Computed values

Crystal	Symmetry	Theory	Effective mass of electrons [m₀]
Al4KNa3O16Si4	#173	r2SCAN meta-GGA	0.49